First-principles data

## orthorhombic Al3PdTaTi (Amm2)
vdW-DF3-opt1 results
formation energy: -0.47 eV per atom

## V2Ni (Fmmm), +2% biaxial strain in the (010) plane
r2SCAN results
frequency of the lowest Γ-point optical mode (negative values denote imaginary frequencies): 146.2 cm⁻¹